Computed values

According to HSE06 + spin-orbit coupling, n-type conduction in orthorhombic lanthanum indate in Pnma has a Seebeck coefficient α for a doping density of 1e+18/cm³ at 600 K of -476 μV/K, a Seebeck coefficient α for a doping density of 1e+19/cm³ at 600 K of -281 μV/K and a Seebeck coefficient α for a doping density of 1e+20/cm³ at 600 K of -112 μV/K.
At the r²SCAN level, alpha-Ti in P63/mmc shows a sum of the elastic compliance constants s11 and s12 at 0 K of 4.64 1/TPa, an elastic compliance S13 at 0 K of -1.78 1/TPa and an elastic compliance S33 at 0 K of 6.50 1/TPa.
According to r2SCAN and HSE06, La4MnOS6 in P63mc has a single-crystal elastic constant C11 of 122 GPa, a single-crystal elastic constant C12 of 57.3 GPa, a single-crystal elastic constant C13 of 45.2 GPa, a single-crystal elastic constant C33 of 123 GPa and a single-crystal elastic constant C44 of 23.8 GPa.
At the r²SCAN level, LaMoO4Br in Pc shows a static dielectric constant ε0 of 14.3.
At the r2SCAN + spin-orbit coupling level, the Mo-Al compound Mo3Al8 in C2/m (remark: The undoped crystal's own electrons and holes change the coefficient by 10 μV/K or more up to 10²⁰ per cm³ at 300 K, up to 10²¹ at 600 K and up to 10²¹ at 900 K, and the second set's often at heavier doping and lower temperature too. Those values, of which some even have their sign reversed, hang on the overlap, and on giving electrons and holes the same relaxation time. HSE06 gives these bands a gap of 0.18 eV) shows a S (undoped, highest-σ direction, 300 K) of -49 μV/K, a S (undoped, highest-σ direction, 600 K) of -67 μV/K, a S (undoped, highest-σ direction, 900 K) of -77 μV/K, an undoped Seebeck coefficient along the second-best conducting direction at 300 K of -4 μV/K, an undoped Seebeck coefficient along the second-best conducting direction at 600 K of -31 μV/K and an undoped Seebeck coefficient along the second-best conducting direction at 900 K of -52 μV/K.
According to r2SCAN+rVV10 and r2SCAN, BaSrMgP2 (barium strontium magnesium phosphide) in Cmc21 has a Fröhlich polaron constant α of conduction electrons of 0.975, an electron polaron binding energy of 33 meV, a conduction-band polaron mass of 0.47 mₑ, a valence-band Fröhlich constant of 1.29, a stabilisation energy of the hole polaron of 43 meV and a polaron effective mass mp* (holes) of 1.0 mₑ.
At the PBEsol + spin-orbit coupling level, La2NiPt3Si4 (lanthanum nickel platinum silicide) in P-4m2 shows a resistivity at 300 K with current parallel to a of 40 μΩ·cm and an electrical resistivity along the c axis at 300 K of 160 μΩ·cm.
According to r²SCAN, CaGe(PO4)2 in C2/c has a pressure coefficient of the highest-frequency mode of 4.6 cm-1/GPa, a −d ln ω_max/d ln V of 0.31, a minimum Grüneisen coefficient of vibrational modes with wavenumbers of at least 50 cm-1 of 0.18 and a bulk modulus of 82 GPa.
At the r2SCAN+U level, Ba2CoO4 (barium cobalt oxide) in Pnma shows a Δa/a0 in percent at a ΔV/V0 of 1% of 0.15, an axial strain εb (%) at a volume strain of 1% of 0.38 and a relative change in cell parameter c (%) for a relative volume change of 1% of 0.46.
At the r²SCAN level, GaCrV3Se8 (gallium chromium vanadium selenide) in R3m shows a mean vibrational wavenumber of the Ga sublattice of 174 1/cm, a mean vibrational wavenumber of the Cr sublattice of 212 1/cm, a mean vibrational wavenumber of the V sublattice of 214 1/cm and a mean vibrational wavenumber of the Se sublattice of 155 1/cm.
At the r²SCAN level, RaZnAsF in P4/nmm (at 300 K) shows a heat-carrier mean free path (median) of 20 nm, a κ-weighted median phonon speed of 1.7 km s⁻¹ and a thermal-conductivity-weighted median phonon lifetime of 13 ps.
At the r²SCAN level, Ba2Cu(AsO4)2 in C2/m (at 300 K) shows a phonon frequency below which 50% of the heat is carried of 47 1/cm and a phonon frequency below which 90% of the heat is carried of 266 1/cm.
At the r²SCAN level, Sc3IrO7 (scandium iridium oxide) in C2221 shows a closest Ir–O contact distance of 1.91 Å and a closest Sc–O contact distance of 2.08 Å.
According to r2SCAN+rVV10, HgCdS2 in P3m1 has a vib. free energy (50 K) of 28 meV per atom, a vib. free energy (100 K) of 20 meV per atom, a vib. free energy (200 K) of -6 meV per atom, a vib. free energy (298 K) of -43 meV per atom, a vib. free energy (600 K) of -199 meV per atom and a vib. free energy (1000 K) of -465 meV per atom.
According to r2SCAN+U, Mg14CoMnO16 (magnesium cobalt manganese oxide) in P4/mmm has a one-dimensional rms displacement of Mg atoms at 298 K of 0.064 Å, a one-dimensional rms displacement of Co atoms at 298 K of 0.060 Å, a one-dimensional rms displacement of Mn atoms at 298 K of 0.062 Å and a one-dimensional rms displacement of O atoms at 298 K of 0.064 Å.
At the r2SCAN + spin-orbit coupling level, n-type conduction in Ag2GeS3 in Imm2 (remark: The undoped crystal's own electrons and holes change the coefficient by 10 μV/K or more up to 10¹⁸ per cm³ at 300 K, up to 10¹⁹ at 600 K and up to 10¹⁹ at 900 K, and the second set's often at heavier doping and lower temperature too. Those values hang on the gap, and on giving electrons and holes the same relaxation time. r2SCAN usually makes a gap too narrow. HSE06 gives these bands a gap of 0.80 eV) shows a peak τ-scaled power factor σS²/τ at 300 K of 9.6 ×10¹⁰ W/(m K² s), a peak τ-scaled power factor σS²/τ at 600 K of 25 ×10¹⁰ W/(m K² s) and a peak τ-scaled power factor σS²/τ at 900 K of 39 ×10¹⁰ W/(m K² s).